According to MS1, HgZnCuBSe₄ [I4̄] (remark: doubtful: it includes the strain energy of another functional's geometry) has an E_f of -0.27 eV per atom.

According to TASK, Bi₂Au₂K₃Cs [Pm] has a me* of 0.42 m_0.

According to PET-OMat-S (machine-learned potential), Ac₄SeS₃Br₄ [I4̄2m] has an E_f of -2.20 eV per atom.

According to DFT-PBEsol, RbKCaH4 [I4mm] (+3.6% shear strain between [001] and [100]) has a low-frequency dielectric constant of 12.9.